Computed values

Crystal & Symmetry & Case & Method & Result \\
\hline
Sr$_{2}$Ag$_{2}$AsBi & P3m1 & - & OFR2 & reflectance at 589 nm 50.96 %; refractive index at 589 nm 5.110; extinction coefficient at 589 nm 2.085; refractive index at 193 nm 1.389; extinction coefficient at 193 nm 1.820 \\
ordered Ba$_{0.5}$Ca$_{0.5}$Ag$_{2}$ & Pmmm & periodic 1/1 multilayer & MS2 & reflectance at 589 nm 65.87 %; refractive index at 589 nm 1.409; extinction coefficient at 589 nm 3.273; refractive index at 193 nm 0.901; extinction coefficient at 193 nm 1.283 \\
Sr$_{2}$Ag$_{2}$PBi & P3m1 & - & WC & reflectance at 589 nm 54.53 %; refractive index at 589 nm 4.921; extinction coefficient at 589 nm 2.869; refractive index at 193 nm 1.303; extinction coefficient at 193 nm 1.876 \\
TaMnO$_{2}$F$_{4}$ & P4/mmm & periodic 1/1 multilayer & r²SCAN & reflectance at 589 nm 5.883 %; refractive index at 589 nm 1.546; refractive index at 193 nm 1.161; extinction coefficient at 193 nm 1.108 \\
YbPdPtPb & P4/mmm & periodic 2/2 multilayer & r²SCAN & reflectance at 589 nm 67.96 %; refractive index at 589 nm 1.946; extinction coefficient at 589 nm 3.952; refractive index at 193 nm 1.234; extinction coefficient at 193 nm 1.765 \\
BaPdRuSi$_{2}$ & I$\bar{4}$m2 & - & GGA-PBEsol & reflectance at 589 nm 47.06 %; refractive index at 589 nm 3.084; extinction coefficient at 589 nm 2.574; refractive index at 193 nm 1.787; extinction coefficient at 193 nm 1.479 \\
NbPd2 & Immm & - & MS-PBEl & reflectance at 589 nm 53.56 %; refractive index at 589 nm 3.744; extinction coefficient at 589 nm 3.122; refractive index at 193 nm 1.037; extinction coefficient at 193 nm 2.438 \\
TiSeS & Imma & periodic 1/1 multilayer & HLE17 & reflectance at 589 nm 30.07 %; refractive index at 589 nm 2.613; extinction coefficient at 589 nm 1.376; refractive index at 193 nm 0.770; extinction coefficient at 193 nm 1.119 \\